First-principles data

compound  space group  system  theory  remark  result
TaAuCu intermetallic  P-6m2, no. 187  -  GGA-PBEsol  -  Debye temperature derived from elastic moduli 303.6 K
Ba2MgIn3 intermetallic  Cm, no. 8  at 1.5 GPa  rev-vdW-DF2  -  V/N 31.9 A^3/atom
niobium zirconium carbide NbZr5C6  P-3m1, no. 164  -  GGA-PBEsol  without LO-TO splitting  highest phonon wavenumber at q = 0 (without LO–TO splitting) 676 1/cm
Ba2AuBi  Fm-3m  -  HISS+SOC  -  V/N 36.4 A^3/atom
AgCu2Sn intermetallic  Ama2, no. 40  -  DFT-LDA  doubtful: it includes the strain energy of another functional's geometry  formation energy 0.05 eV per atom
vanadium sulfide V3S2  I4/mmm, no. 139  -  rVV10  -  stiffness matrix element C33 65.83 GPa; stiffness matrix element C44 15.61 GPa; Poisson's ratio (Voigt–Reuss–Hill average) 0.245
SrCa2S3  P-3m1  -  PET-OMat-S+D3(BJ) (machine-learned potential)  -  bulk modulus B 58 GPa
Cu2Ag  Cmcm  -  MACE-MPA-0 (machine-learned potential)  -  V/N 14.2 A^3/atom
ZrW2SSe5  P3m1, no. 156  -  rVV10  -  V/N 22.2 A^3/atom
tin zinc sulfide SnZnS2  P-3m1, no. 164  -  rSCAN  -  calculated energy gap 0.00 eV
Cs2SeI4  I4/mmm  +3% biaxial strain in the (001) plane  HSE  -  calculated minimum direct band gap 2.438 eV
barium lanthanum selenide BaLa2Se4  Fd-3m, no. 227  -  PBEsol+D3  doubtful: it includes the strain energy of another functional's geometry  formation energy -1.96 eV per atom